H<sub>2</sub>O adsorbed on the fluorinated wurtzite ZnO(10-10) surface with a surface F density of 11.9 nm⁻², associative (non-dissociative) adsorption at 0.75 nm⁻²
functional: r2SCAN+rVV10
remark: the surface is metastable, as it has a lower form
length of the shortest adsorbate-to-surface O-Zn bond: 2.03 Å
H-bond distance (shortest), adsorbate O-H donor, H···O acceptor: 1.61 Å
largest Δr(O–H) upon adsorption: 0.042 Å

iPrOH adsorbed on bare amorphous InGaZnO4, associative (non-dissociative) adsorption at 0.86 nm⁻²
functional: r2SCAN+rVV10
remark: one small patch, and a learned potential made the glass
length of the shortest adsorbate-to-surface O-Zn bond: 2.01 Å
H-bond distance (shortest), adsorbate O-H donor, H···O acceptor: 1.64 Å
largest Δr(O–H) upon adsorption: 0.053 Å
largest Δr(C–O) upon adsorption: 0.029 Å